DFT results

rev-vdW-DF2 gives BaInGa3 (I-4m2) (under biaxial strain of +3% in the (001) plane) a cell volume per atom of 25 Å3/atom.

rev-vdW-DF2 predicts that 2H-SnS2 (P-3m1) (+2.4% uniaxial strain along [11-20]) has a cell volume per atom of 23 Å3/atom.

AM05 gives In2AlN3 (P3m1) a cell volume per atom of 14 Å3/atom.

bond-order (force field) gives ZnCdTe2 (P-4m2) a cell volume per atom of 31 Å3/atom.

r2SCAN+D4 predicts that ordered In0.8Ga0.2P0.6Sb0.4 (R3m) has a cell volume per atom of 28 Å3/atom.

r2SCAN predicts that K4SeTe (R-3m) has a cell volume per atom of 42 Å3/atom.

HSE06 predicts that TaMoCN (P-3m1) has a cell volume per atom of 11 Å3/atom.

vdW-DF2 gives Pd3Ag (C2/m) a cell volume per atom of 18 Å3/atom.